First-principles data

ruthenium [Fm-3m, no. 225] ((111)[11-2] shear superimposed on a constant hydrostatic tensile stress of 2 GPa, other stress components relaxed, stress and strain relative to the hydrostatic state) was studied in r2SCAN (remark: past the first instability in r2SCAN), where its change in volume when sheared to 10.5% strain equals 0.4 %, its change in volume when sheared to 14% strain equals 0.8 %, its change in volume when sheared to 17.5% strain equals 1.2 %, its change in volume when sheared to 21% strain equals 1.6 % and its change in volume when sheared to 24.5% strain equals 2.1 %. Within r2SCAN, aluminum arsenide [F-43m, no. 216] (tensile axis [100], superimposed isotropic tension held at 2 GPa, remaining stresses relaxed, with the hydrostatically expanded crystal as the stress and strain reference) is found to have a relative change in volume ΔV/V0 under 30% tensile strain of 19.9 %, a relative change in volume ΔV/V0 under 32.5% tensile strain of 22.2 %, a relative change in volume ΔV/V0 under 35% tensile strain of 23.4 %, a relative change in volume ΔV/V0 under 37.5% tensile strain of 24.9 % and a relative change in volume ΔV/V0 under 40% tensile strain of 24.8 %. ZnO [P63mc] (wurtzite structure, under a constant hydrostatic pressure of 8 GPa, in tension along [2-1-10], other stresses relaxed, stress and strain counted from the hydrostatic state) was studied in r2SCAN, where its relative change in volume ΔV/V0 under 13.1% tensile strain equals -1.6 %, its relative change in volume ΔV/V0 under 13.8% tensile strain equals -2.0 %, its relative change in volume ΔV/V0 under 15% tensile strain equals -2.9 % and its relative change in volume ΔV/V0 under 17.5% tensile strain equals -5.8 %. ruthenium monosilicide [Pm-3m, no. 221] (under negative hydrostatic pressure) was studied in r2SCAN (remark: past the first instability in r2SCAN), where its change in volume at 6% average linear strain equals 19.1 %, its change in volume at 8% average linear strain equals 26.0 %, its change in volume at 10% average linear strain equals 33.1 %, its change in volume at 12% average linear strain equals 40.5 %, its change in volume at 14% average linear strain equals 48.2 % and its change in volume at 16% average linear strain equals 56.1 %. Within r2SCAN, MoSi2 [P6222] (C40 structure, in tension along [10-10], other stresses relaxed) (remark: treated as a metal, though r2SCAN gives it a small gap) is found to have a relative change in volume ΔV/V0 under 1% tensile strain of 0.6 %, a relative change in volume ΔV/V0 under 2.5% tensile strain of 1.6 %, a relative change in volume ΔV/V0 under 5% tensile strain of 3.2 %, a relative change in volume ΔV/V0 under 7.5% tensile strain of 4.7 %, a relative change in volume ΔV/V0 under 10% tensile strain of 6.2 % and a relative change in volume ΔV/V0 under 12.5% tensile strain of 7.6 %. nickel disilicide [Fm-3m, no. 225] (fluorite structure, uniaxial tension along [111], all other stress components relaxed) was studied in r2SCAN (remark: past the first instability in r2SCAN), where its relative change in volume ΔV/V0 under 27.5% tensile strain equals 13.5 %, its relative change in volume ΔV/V0 under 30% tensile strain equals 14.1 % and its relative change in volume ΔV/V0 under 32.5% tensile strain equals 14.2 %. Within r2SCAN, platinum dialuminide [Fm-3m, no. 225] (CaF2-type lattice under a superposed hydrostatic pressure of 8 GPa, sheared in the (001) plane in the [110] direction, other stresses relaxed, referenced to the compressed state) (remark: past the first instability in r2SCAN) is found to have a change in volume when sheared to 30.5% strain of -4.0 %, a change in volume when sheared to 31.5% strain of -4.4 % and a change in volume when sheared to 32.4% strain of -5.1 %. Within r2SCAN, zirconia [P2_1/c, no. 14] (baddeleyite cell with a < b < c and β = 99°, tensile strain along [010] under uniaxial-stress conditions) is found to have a relative change in volume ΔV/V0 under 1% tensile strain of 0.0 %, a relative change in volume ΔV/V0 under 2.5% tensile strain of 0.2 %, a relative change in volume ΔV/V0 under 5% tensile strain of 0.6 %, a relative change in volume ΔV/V0 under 7.5% tensile strain of 1.3 %, a relative change in volume ΔV/V0 under 8.8% tensile strain of 1.8 % and a relative change in volume ΔV/V0 under 10% tensile strain of 2.4 %. Within r2SCAN, an ordered alloy with Y substituting for 1 of 16 W atoms in tungsten [Im-3m, no. 229] (W15Y (Pm-3m), neutral cell, [100] uniaxial tension with lateral and shear stresses relaxed) is found to have a relative change in volume ΔV/V0 under 15% tensile strain of 5.4 % and a relative change in volume ΔV/V0 under 17.5% tensile strain of 5.9 %. Within r2SCAN, Mo3Al [Pm-3n, no. 223] (structure type Cr3Si, shear plane (001), shear direction [110], other σij = 0) is found to have a change in volume when sheared to 1.4% strain of 0.0 %, a change in volume when sheared to 3.5% strain of 0.1 %, a change in volume when sheared to 7% strain of 0.2 %, a change in volume when sheared to 10.5% strain of 0.4 %, a change in volume when sheared to 14% strain of 0.8 % and a change in volume when sheared to 17.5% strain of 1.2 %. Within r2SCAN, zinc selenide [F-43m, no. 216] (under (111)[1-10] shear, all other stress components relaxed) is found to have a change in volume when sheared to 21% strain of -1.3 %, a change in volume when sheared to 24.5% strain of -1.8 %, a change in volume when sheared to 28% strain of -2.5 %, a change in volume when sheared to 31.5% strain of -3.2 %, a change in volume when sheared to 35% strain of -4.0 % and a change in volume when sheared to 38.5% strain of -4.8 %. palladium [Fm-3m, no. 225] (stretched along [100], otherwise unconstrained) was studied in r2SCAN (remark: a lower, probably false magnetic state was set aside; past the first instability in r2SCAN), where its relative change in volume ΔV/V0 under 22.5% tensile strain equals 9.0 %, its relative change in volume ΔV/V0 under 25% tensile strain equals 10.6 %, its relative change in volume ΔV/V0 under 27.5% tensile strain equals 12.1 %, its relative change in volume ΔV/V0 under 30% tensile strain equals 13.7 %, its relative change in volume ΔV/V0 under 32.5% tensile strain equals 15.4 % and its relative change in volume ΔV/V0 under 35% tensile strain equals 17.1 %. Within r2SCAN, boron nitride [P6_3mc, no. 186] (wurtzite, uniaxial tension along [2-1-10], all other stress components relaxed) is found to have a relative change in volume ΔV/V0 under 1% tensile strain of 0.8 %, a relative change in volume ΔV/V0 under 2.5% tensile strain of 2.0 %, a relative change in volume ΔV/V0 under 5% tensile strain of 4.1 %, a relative change in volume ΔV/V0 under 7.5% tensile strain of 6.1 %, a relative change in volume ΔV/V0 under 10% tensile strain of 8.1 % and a relative change in volume ΔV/V0 under 12.5% tensile strain of 10.1 %. indium phosphide [P6_3mc, no. 186] (wurtzite, (0001)[1-100] shear, all other stress components relaxed) was studied in r2SCAN, where its change in volume when sheared to 1.4% strain equals 0.0 %, its change in volume when sheared to 3.5% strain equals 0.0 %, its change in volume when sheared to 7% strain equals -0.1 %, its change in volume when sheared to 10.5% strain equals -0.3 %, its change in volume when sheared to 14% strain equals -0.6 % and its change in volume when sheared to 17.5% strain equals -1.0 %. calcium oxide [Fm-3m, no. 225] (under (110)[1-10] shear, all other stress components relaxed) was studied in r2SCAN, where its change in volume when sheared to 1.4% strain equals 0.0 %, its change in volume when sheared to 3.5% strain equals 0.2 %, its change in volume when sheared to 7% strain equals 0.8 % and its change in volume when sheared to 10.5% strain equals 1.8 %.